DFT results

When PdVTa4 in Amm2, #38 is calculated with optPBE-vdW, the electronic density of states near the Fermi level (within about 0.4 eV) is 0.989 states/eV per atom and the energy relative to the composition-weighted average of V5Pd and Ta5Pd in their Cmmm forms is 11.16 meV/atom.